DFT results

We ran r2SCAN on Ir1 Lu1 Mg2 (Cmcm) and found that its calculated density is 8.36 g/cm^3, its E_hull (compound itself excluded from the hull) is 48 meV/atom, its E_coh is 4.23 eV atom⁻¹ and its DOS at EF is 0.51 per eV per atom. We ran r²SCAN+rVV10 on SrNdAlO4 (I4mm) and found that its calculated density is 6.26 g/cm^3 and its E_hull (compound itself excluded from the hull) is -1 meV/atom. When Nb1 O1 Sc3 (Pm-3m) is calculated with r2SCAN, the heat of formation is -1.16 eV atom⁻¹. When a hafnium tin carbide MAX phase(10-12) slab is calculated with r2SCAN, the vacuum work function is 3.67 eV.